Calculated properties

compound; system; functional; remark; result
amorphous phase of In-Ga-Zn-O with 2:1:1 cation stoichiometry; "In atom (neighbours O at 2.05, 2.12, 2.16, 2.19 and 2.23 Å; H at 2.02 Å; nearest metal Zn at 3.01 Å; 2.02 Å from the defect) at interstitial H (charge 0; as H on metal; nearest metals Zn at 1.8 Å, Zn at 1.9 Å, In at 2.0 Å, Zn at 2.4 Å and Ga at 3.2 Å)"; HSE06 on r²SCAN geometries; "a learned potential made the glass; this form is never the stable one in HSE06"; "spin-up minus spin-down s-electron count in the atomic PAW sphere -0.007 electrons; l = 1 projected spin population in the atom's PAW augmentation sphere 0.002 electrons; d-orbital spin population in the atom's PAW sphere 0.018 electrons"
gaseous Zr(OH)4; name: tetrahydroxozirconium; binary-encounter-Bethe (BEB) theory on Hartree-Fock orbitals with an ωB97M-V threshold; "not checked against measurements; Hartree-Fock's electronic state may differ from DFT's"; "100 eV total electron ionisation (EI) cross-section 11.4 Å²; 200 eV total electron ionisation (EI) cross-section 9.79 Å²; 500 eV total electron ionisation (EI) cross-section 6.11 Å²; 1000 eV total electron ionisation (EI) cross-section 3.79 Å²"
gas-phase dissociation BCl2(NMe3)⁻ (in loosely held pieces) → BCl2⁻ + NMe3; -; ωB97M-V//ωB97X-D3(BJ); not checked against measurements; D(0 K) 0.22 eV
c-In2O3; Li substituting for In, indium site of C2 point symmetry, charge q = -2, scattering from mobile carriers omitted, [defect] = 1 × 10²⁶ m⁻³; PBEsol (partly with r²SCAN force constants) + T-matrix and Boltzmann transport; "the same calculation in r2SCAN missed its lab check on dopants that give free carriers; the change in the bonds probably reaches beyond the atoms calculated; rough, as an atom is too loosely held to be harmonic"; LTC at 300 K with the defect modelled solely by its mass difference ΔM 12.2 W/(m K)